Simulation summary

| crystal | symmetry | functional | r2SCAN band gap with spin-orbit coupling [eV] |
|---|---|---|---|
| CdAl2Te3Se | P1 | r²SCAN with spin–orbit coupling | 2.03 |
| Sr5As3H | P63/mcm | r²SCAN with spin–orbit coupling | 1.04 |
| Tl3TeCl7 | Cm, #8 | r²SCAN with spin–orbit coupling | 2.39 |
| HfTa(PO4)3 | R3c, #161 | r²SCAN with spin–orbit coupling | 4.28 |
| C6H10N3O6PZn | P-1, #2 | r²SCAN with spin–orbit coupling | 5.04 |
| RbKNa2S2 | P4mm, #99 | r²SCAN with spin–orbit coupling | 3.05 |
| C14H12Br2S3 | P2_12_12, #18 | r²SCAN with spin–orbit coupling | 3.67 |
| Rb2Li5B7O14 | Ama2, #40 | r²SCAN with spin–orbit coupling | 4.99 |